DFT results

[MACE-MPA-0 (machine-learned potential)] Ti3Cr3CN5 (space group P3m1, No. 156) (remark: without LO-TO splitting): top zone-centre optical mode = 577 cm⁻¹